First-principles data

[RPBE on r²SCAN geometries] molybdenum carbide Mo2C (Pbcn, #60), Mn_Mo defect (remark: not checked against measurements): defect formation energy of dissolved Mn, chemical potentials fixed by bulk Mn and bulk Mo = 0.41 eV
[r²SCAN+rVV10//rev-vdW-DF2] SiH3SiH2SiH2 on Si-terminated NbSi2(10-12) with 13.7 preadsorbed Si atoms per nm², slab area 1.53 × 10⁻¹⁴ cm² per cell (remark: the same calculation in rev-vdW-DF2 missed its lab check on clean surfaces; the layer has a lower arrangement that the search missed): E_f (vs. SiH4(g), H2(g)) = -0.93 eV
[HSE06//r²SCAN+rVV10] I-covered Ge(100) at 3.1 I atoms/nm², starting from the clean p(2×2) buckled-dimer surface, removal of one surface atom as GeI(g), periodic surface cell, 1.28 nm² in area (remark: not checked against measurements; an upper bound): E_removal (easiest site found, any ligands from the surface) = 4.13 eV
[rev-vdW-DF2//r²SCAN+rVV10] O-covered Au(111) at a coverage of 3.4 O atoms/nm², starting from the clean surface, reaction 1/2 O2(g) → O(surface), periodic surface cell, 0.87 nm² in area (remark: r2SCAN+rVV10 missed its lab check; a rebuilt layer, which a real surface needn't reach): mean ΔE_rxn from zero up to this coverage = -0.11 eV, average reaction energy from 1.1 per nm² to this coverage = -0.10 eV
[HSE06 ΔSCF on r²SCAN+rVV10 geometries] amorphous Si3N4 terminated with 4.3 F and 4.3 NH per nm², N atom (bonded to 3 H, and to Si of the surface; donating an H bond to N) of intact adsorbed NH3, adsorbed at an areal density of 0.86/nm² (remark: not checked against measurements; one small patch, and a learned potential made the glass; the surface is metastable, as it has a lower form): EB(N 1s) − EB(N 1s of N bonded to 3 H in gas-phase NH3) = 0.75 eV
[r²SCAN+rVV10//rev-vdW-DF2] solid Fe(C8H7F3NOS)2(OtBu) (C8H7F3NOS has SMILES Cc1nc(C=C([O-])C(F)(F)F)sc1C), crystal of discrete molecules packed in P-1, 2 f.u. in the primitive cell (remark: the same calculation in rev-vdW-DF2 missed its lab check on differences between like compounds): enthalpy change on sublimation at 298 K = 191.1 kJ/mol
[harmonic transition-state theory on rev-vdW-DF2] the reaction Ir(MeCp)(chd)* → Ir(cyclo[C(CH2)CHCHCHCH])(chd)* + H* on Ir(211) precovered with 5.5 H per nm², 1.82 nm² cell, chd: 1,3-cyclohexadiene (remark: this method missed its lab check on clean surfaces' barriers; may be too fast, as any rise to the separated fragments isn't counted): log10 of the reactive sticking coefficient at 300 °C, neglecting site blocking by the layer = 0.0
[transition-state theory with Eckart tunneling on PBE0-D3(BJ)//ωB97X-D3(BJ)] oxidative addition CuI(g) + CH3CH2I(g) → Cu(C2H5)I2(g) (remark: the same calculation in ωB97M-V missed its lab check on rates; needs a change of spin, so may be far slower; may be far slower at low pressure; a path in another spin may be far faster; backside and radical paths weren't searched): common logarithm of the limiting high-pressure second-order rate constant in cm³/(molecule·s) at 100 °C via the triplet pathway = -35.2, common logarithm of the limiting high-pressure second-order rate constant in cm³/(molecule·s) at 200 °C via the triplet pathway = -30.5, common logarithm of the limiting high-pressure second-order rate constant in cm³/(molecule·s) at 300 °C via the triplet pathway = -27.4, common logarithm of the limiting high-pressure second-order rate constant in cm³/(molecule·s) at 400 °C via the triplet pathway = -25.3
[r²SCAN ΔSCF on r²SCAN+rVV10 geometries] bare C54-TiSi2(001), F atom (bonded to C; one of 7 alike) of intact adsorbed octafluorocyclobutane, coverage 0.64 per nm² (remark: not checked against measurements; the thin slab distorts; the surface is metastable, as it has a lower form; at best metastable, as a reacted form is lower): F 1s BE shift, initial-state part (adsorbate-free surface WF added, reference: F bonded to C in gas-phase C4F8) = 0.28 eV
[r²SCAN ΔSCF] amorphous InGaZnO4, metal atom (of those within 4 Å) whose 1s level changes most at interstitial H (charge +1) (remark: not checked against measurements; a learned potential made the glass; without the cell's charged background, about 0.2 eV higher per unit of positive charge; some sites aren't minima in HSE06; some sites include a lasting rearrangement of the glass): Zn 2p binding energy minus its mean value in the defect-free film (averaged over 27 Zn sites) = 0.14 eV, lower end of the range of Zn 2p binding-energy shifts ΔEb at 27 Zn sites (zero at the Zn mean of the film without defects) = -0.43 eV, Zn 2p BE shift vs. the defect-free film's Zn mean (highest of 27 sites occupied by Zn) = 0.67 eV, Zn 2p BE shift vs. the defect-free film's Zn mean (average of the 9 sites with 5 O as bonded neighbors) = 0.06 eV
[RPBE//r²SCAN+rVV10] α-cristobalite SiO2(101) surface with 4.9 single silanol groups/nm², reaction O-Sn(tBu)(NMe2)2* + NH3 → O-Sn(tBu)(NH2)(NMe2)* + HNMe2 (co-reactant's ligand exchange; following O-H* + Sn(tBu)(NMe2)3 → O-Sn(tBu)(NMe2)2* + HNMe2; the grafted Sn is bonded to one O of the surface), simulation box cross-sectional area: 1.63 nm2 (remark: not checked against measurements): adsorption energy E_ads of the reactant (negative = exothermic) = -0.31 eV, net energy change from isolated reactants to isolated products = -0.39 eV, net energy change for adsorption plus surface reaction, starting from separated reactants and excluding product desorption = -0.45 eV, energy required to desorb the gaseous product = 0.06 eV
[LAK on r²SCAN geometries] amorphous Ga-Zn-O with Ga:Zn = 5:1, Ga atom (bonded to 5 O; 3.71 Å from the defect) at an O vacancy (charge +2; the missing O was bonded to 3 Ga; nearest metals Ga at 1.5 Å, Ga at 2.0 Å, Ga at 2.8 Å, Ga at 3.0 Å and Ga at 3.4 Å) (remark: such values missed their lab check; a learned potential made the glass): C_Q(⁷¹Ga) = 19.4 MHz
[HSE06] o-HfO2 (Pca21, #29), (Y_Hf + V_O) complex, charge 0, spin 1/2, on the O site with 3 Hf at a mean 2.10 Å, about C1 symmetry, nucleus: Hf with 6 O at 2.02 to 2.22 Å, 3.57 Å from the atom with the most spin (remark: hardly checked against measurements for such a metal; the electron may be partly the host's own; the orbital term is left out, and may be large; the isotropic part lacks core polarization): A_iso(¹⁷⁷Hf) = 68.4 MHz, ¹⁷⁷Hf anisotropic hyperfine parameter b (A∥ = a + 2b) = 9.07 MHz
[LAK on r²SCAN geometries] SiGe (F-43m) with Mn on 1.56% of the Ge sites (3.7×10²⁰ cm⁻³), ordered alloy, periodic array of neutral dopants, at the undoped r2SCAN lattice, no spin-orbit coupling (remark: not checked against measurements; its carriers are neither clearly free nor bound): doping-induced energy shift of the lowest sublevel of the split minority-spin conduction band minimum = -0.044 eV, minority-spin CB edge spectral weight in the lowest split component = 83 %, dopant-induced shift ΔE of the second-lowest sublevel of the minority-spin conduction-band edge = 0.362 eV, minority-spin spectral weight carried by the second-lowest level arising from the splitting of the conduction band minimum (CBM) = 10 %
[HSE06] zircon-type ZrSiO4, vanadium dopant on a zirconium site: shortest V–O bond length, q = -2 = 2.14 angstrom, off-center displacement of V (charge state -2) = 0.32 angstrom
[PBEsol on r²SCAN geometries] RhAl intermetallic (Pm-3m, #221), iridium diffusion by exchange with a vacancy, substitutional on the Rh site, paired with V_Rh (remark: not checked against measurements): binding energy of the solute–vacancy pair (positive values mean binding) = 0.08 eV
[r²SCAN+rVV10] polar orthorhombic (Pca21) Hf0.5Zr0.5O2 with La on 6.25% of the cation sites and Ta on 6.25% of the cation sites, clamped to the polar phase's (001) plane at -2% biaxial strain, in its own lowest orientation, one quasi-random Hf14Zr14La2Ta2O64 cell: volume per cation = 34.03 Å³, mean of the two in-plane normal stresses (positive in tension) = -1.2 GPa
[harmonic transition-state theory on optB88-vdW//rev-vdW-DF2] CO_ads → C_ads + O_ads on Mo(110) (Br precoverage = 6.2 nm⁻²), slab area 1.12 × 10⁻¹⁴ cm² per cell (remark: the same calculation in rev-vdW-DF2 missed its lab check on clean surfaces' barriers; the barrier may be too high, as the path starts above the reactants' lowest state): decadic logarithm of the forward rate coefficient in s⁻¹ at 200 °C = 0.2, decadic logarithm of the forward rate coefficient in s⁻¹ at 300 °C = 2.2, decadic logarithm of the forward rate coefficient in s⁻¹ at 400 °C = 3.7, common logarithm of the rate constant of the back reaction in s⁻¹ per site, at 300 °C and unit coverages = -9.2
[RPBE-D3//r²SCAN+rVV10] O2 adsorbed on bare GaP(110), coverage 0.80 per nm², intact (remark: the same calculation in r2SCAN+rVV10 missed its lab check; at best metastable, as a reacted form is lower in r2SCAN+rVV10): adsorption energy E_ads (negative = exothermic) = -0.65 eV
[r²SCAN] indium substituting for hafnium near the interface of amorphous HfO2 on amorphous In2O3, depth 0.4 Å in a-HfO2 from interface 1, CN(O) = 6, EF at the a-In2O3 VBM, chemical potentials from tetragonal In and hcp Hf (remark: one site in one model; not checked against measurements): defect formation energy E_f for q = +1 = 6.35 eV, defect formation energy E_f for q = 0 = 7.13 eV
[LAK on r²SCAN geometries] amorphous In-Zn-O with In:Zn = 5:1, In atom (neighbours O at 2.08, 2.23, 2.24, 2.28 and 2.38 Å; H at 1.76 Å; nearest metal In at 3.06 Å; 1.76 Å from the defect) at interstitial H (charge -1; as H on metal; nearest metals In at 1.8 Å, In at 1.9 Å, In at 2.1 Å, Zn at 3.1 Å and In at 3.4 Å) (remark: such values missed their lab check, which had only other elements; a learned potential made the glass; the structure isn't a minimum in HSE06; usually not the lowest form at this charge): quadrupole coupling constant C_Q of ¹¹⁵In = -332 MHz, EFG asymmetry parameter η = 0.27
[optB86b-vdW on r²SCAN geometries] IrO2 (P42/mnm), dissolved Sn, rich limits set by the pure elements or spontaneous vacancies, ignoring other compounds (remark: the same calculation in r2SCAN missed its lab check; this route is in doubt): equilibrium activation energy Q for diffusion via Ir vacancies in the Ir-rich limit, measured from its lowest-energy site = 7.62 eV, activation energy for Ir-vacancy-mediated diffusion at equilibrium under O-rich conditions, referenced to the most stable site = 4.78 eV
[HSE06] Ge4Se3S (P-1, #2), W_Ge defect, ordered alloy, Wyckoff position 2i with 1 S and 2 Se neighbors at an average distance of 2.53 Å: upper limit of the stable charge-state range = 1 e
[r²SCAN] zinc-blende GaAs (F-43m, #216), (N_As + S_As) complex, charge +1, Cs symmetry, local vibrational mode: the highest of 3 (remark: the cell may be too small): fractional contribution of the defect's nitrogen atom to the kinetic energy of the mode = 0.94, fraction of the mode's kinetic energy on a Ga atom 2.04 Å from the defect's N atom = 0.04, vibration angle of the defect's N atom from a ⟨111⟩ direction = 18 deg